DFT results

1. non-crystalline InGaZnO4 formed by cooling at 3 kelvin per picosecond, O atom (bonded to 1 In, 1 Ga and 1 Zn; 3.92 Å from the defect) at an O vacancy (charge 0; the missing O was bonded to 2 Ga and 1 Zn; nearest metals Ga at 1.4 Å, Zn at 1.4 Å, Ga at 2.1 Å, Zn at 3.5 Å and Zn at 3.6 Å): HSE06 on r²SCAN geometries (remark: such values missed their lab check; a learned potential made the glass) C_Q(¹⁷O) 5.42 MHz